Computed values

Formula, Symmetry, System, Theory, Remark, Result, measured
GaCuMg4, I422, +1.5% (100) biaxial strain, HSE, -, average volume per atom 19.5 Å³/atom, -
Ag5Al, P4/mmm, -1.5% uniaxial strain along [100], EAM (force field), -, average volume per atom 16.9 Å³/atom, -
Sn2Pt2Ba, I4/mmm, -, vdW-DF-cx, doubtful: it includes the strain energy of another functional's geometry, formation energy per atom -0.73 eV per atom, -
Pb2In2KCs, P4mm, +2.25% shear deformation between [100] and [001], LDA, doubtful, density of states within about 0.2 eV of the Fermi energy 0.172 states/eV per atom, -
Hg6S3SeTe2, P3m1, -, r²SCAN, -, density 7.635 g cm⁻³; average distance from each atom to its closest neighbor 2.646 angstrom; lattice parameter a 4.371 angstrom; c-axis lattice parameter 21.47 angstrom; Hg-site bond length averaged over the 4 nearest neighbours 2.685 angstrom, -
BiSbV2O8, P2, -, HISS+SOC, -, calculated bandgap energy 3.87 eV, -
Au2Cu2SnSb, R3m, -, PET-OMAD-S (machine-learned potential), -, single-crystal elastic constant C11 93.19 GPa; single-crystal elastic constant C12 87.08 GPa; single-crystal elastic constant C13 89.07 GPa; single-crystal elastic constant C33 151.7 GPa; single-crystal elastic constant C44 18.44 GPa, -
AlZn4Sc, F-43m, -, HSE, -, density of states within about 0.2 eV of the Fermi energy 0.335 states/eV per atom, -
LuAP, Imma, -, TASK, -, calculated smallest direct gap 6.348 eV, -
TeS, P1, -, GGA-PBEsol, doubtful, static dielectric constant 33.0, -
hcp copper, -, -, PET-OMAD-S (machine-learned potential), -, isotropic shear modulus μ (Hill approximation) 53.01 GPa; Young's modulus (Voigt–Reuss–Hill average) 142.4 GPa; single-crystal elastic constant C11 226.8 GPa; single-crystal elastic constant C12 132.7 GPa; single-crystal elastic constant C13 93.06 GPa; single-crystal elastic constant C33 267.1 GPa, "Cu (fcc, Fm-3m): shear modulus 46 GPa; Cu (phase not stated): Young's modulus 121 GPa (75 K, storage modulus, DMA reference material)"
Nb3CoMo4, P4/mmm, -, GGA-PBEsol, -, "single-crystal elastic constant C13 158.1 GPa; single-crystal elastic constant C33 362.7 GPa; single-crystal elastic constant C44 65.80 GPa; maximum atom-resolved spin moment 1.081 Bohr magnetons; Poisson's ratio (Hill) 0.343; speed of sound (longitudinal, polycrystalline) 5.920 km s⁻¹", -
Zn6Nb2Sc, P6/mmm, -, PET-OMat-S (machine-learned potential), -, "single-crystal elastic constant C44 62.69 GPa; Poisson's ratio (Hill) 0.268; speed of sound (longitudinal, polycrystalline) 5.146 km s⁻¹; v_t (polycrystal) 2.899 km s⁻¹; Debye temperature Θ_D from the average sound velocity 379.4 K", -
full-Heusler SnPd2Mn, -, -, r²SCAN, without LO-TO splitting, ω_max(Γ) 177 1/cm, -
FeCaO2, C2/m, -, PBEsol+SOC, -, density of states within about 0.4 eV of the Fermi energy 0.438 states/eV per atom; maximum atom-resolved spin moment 2.865 Bohr magnetons; largest absolute orbital contribution to an atom's magnetic moment 0.083 Bohr magnetons, -
Mg3InN3, P4/mmm, -, SevenNet-0 (machine-learned potential), -, isotropic shear modulus μ (Hill approximation) 42.94 GPa; Young's modulus (Voigt–Reuss–Hill average) 114.9 GPa; single-crystal elastic constant C11 227.6 GPa; single-crystal elastic constant C12 69.91 GPa; single-crystal elastic constant C13 61.96 GPa; single-crystal elastic constant C33 223.5 GPa, -
Mg2SeTe, R-3m, -0.8% (0001) biaxial strain, PET-OMAD-S (machine-learned potential), -, average volume per atom 22.7 Å³/atom, -
MgSc2Se4, R3m, -, GGA-PBEsol, -, "single-crystal elastic constant C13 42.14 GPa; single-crystal elastic constant C33 81.25 GPa; single-crystal elastic constant C44 16.65 GPa; Poisson's ratio (Hill) 0.396; speed of sound (longitudinal, polycrystalline) 4.367 km s⁻¹; v_t (polycrystal) 1.809 km s⁻¹", -
Sn2SSeTe2, P3m1, "+2% biaxial strain in the (0001) plane, other dimensions held", r2SCAN+D3(BJ), -, lowest q = 0 optical phonon frequency ν_opt (minus sign if imaginary) 22.59 1/cm, -
CuK5O2Te, P4/mmm, -, GGA-PBEsol, -, "single-crystal elastic constant C33 51.16 GPa; single-crystal elastic constant C44 7.69 GPa; Poisson's ratio (Hill) 0.301; speed of sound (longitudinal, polycrystalline) 3.812 km s⁻¹; v_t (polycrystal) 2.033 km s⁻¹", -
MgBeSi2P4, I-4, -, r²SCAN, -, average volume per atom 18.8 Å³/atom, -
Si7C, P-4m2, -1.6% (110) biaxial strain, r²SCAN, -, "lowest q = 0 optical phonon frequency ν_opt (minus sign if imaginary) 118.2 1/cm; mean phonon thermal conductivity κ_ph at a temperature of 300 K 40.92 W m⁻¹ K⁻¹; 300 K lattice thermal conductivity (LTC) transverse to the c axis 42.93 W m⁻¹ K⁻¹; phonon thermal conductivity along the c-axis at 300 K 36.90 W m⁻¹ K⁻¹; κ_l,avg (300 K, no isotope scattering) 42.18 W m⁻¹ K⁻¹", -
ZnSiN2, P3m1, -, MACE-MPA-0 (machine-learned potential), without LO-TO splitting, ω_max(Γ) 963 1/cm, -
Zn3Te2Cl2, I2_13, -, PBE0-1/3+SOC, -, Poisson's ratio (Hill) 0.381, -